Computed values

compound	symmetry	system	theory	remark	result
Hf$_2$CN	R3m	neutral V$_{Hf}$ defect (next to 1 C and 3 N), pure-element reservoirs, 28-atom supercell	r²SCAN+SOC	doubtful: it includes the strain energy of another functional's geometry	formation energy 3.89 eV
ScTi$_4$In$_5$(110) surface	P4/mmm	8.5 Å thick film	PBEsol	doubtful	net magnetic moment 0.14 μB per atom
VW$_2$Ge$_3$Si$_3$(110) surface	I4mm	6.8 Å thick film	HSE06	-	work function 4.27 eV
ZrNiBi	Cmcm	freestanding sheet, 1-layer slab	LDA	-	density of states within about 0.2 eV of the Fermi level 0.590 states/eV per atom
RuCoCu$_4$Au$_3$	Imm2	-	PET-OMat-S (machine-learned potential)	-	formation energy 0.16 eV per atom
Ca$_3$Ir$_4$Sn$_4$	I-42m	Cd$_{Sn}$ defect, 1/12 substitution	r²SCAN	-	density of states within about 0.4 eV of the Fermi level 0.455 states/eV per atom
WMo$_3$S$_4$Te$_4$	P-6m2	neutral S$_{Te}$ defect (site 2 of 2), pure-element reservoirs, 48-atom supercell	PET-OMat-S (machine-learned potential)	doubtful: it includes the strain energy of another functional's geometry	formation energy -1.28 eV
La$_6$Sn$_2$Te$_3$S	P-1	Hf$_{La}$ defect (next to 2 S, 1 Sn and 3 Te), 1/18 substitution	HSE06	-	density of states within about 0.4 eV of the Fermi level 0.322 states/eV per atom
Hf$_2$Ni$_2$Zn$_3$(001) surface	C2/m	11.6 Å thick film	PBEsol	-	surface energy 1.75 J/m²
BaPbHgO$_2$Br$_2$	Cm	-	r²SCAN+rVV10	-	volume 24.5 Å³ per atom
Ca$_2$Pd$_3$AuSi$_4$	P-4m2	In$_{Au}$ defect, 1/4 substitution	WC	-	density of states within about 0.4 eV of the Fermi level 0.443 states/eV per atom
SrCa5Mg4	P4/mmm	-	SevenNet-l3i5 (machine-learned potential)	-	volume 34.6 Å³ per atom
In$_3$AlAs$_2$Sb$_2$	C2	Zn$_{Al}$ defect, 1/5 substitution	LDA	-	computed gap between filled and empty levels 0.000 eV
BaScAu	P4/nmm	-	r²SCAN+SOC	-	density of states within about 0.4 eV of the Fermi level 1.187 states/eV per atom
V$_7$W$_2$Mo$_2$(100) surface	C2/m	10.8 Å thick film	PET-OMAD-S (machine-learned potential)	-	surface energy 3.19 J/m²
Pd$_4$Te	Fdd2	-	PET-OMAD-S (machine-learned potential)	-	volume 16.1 Å³ per atom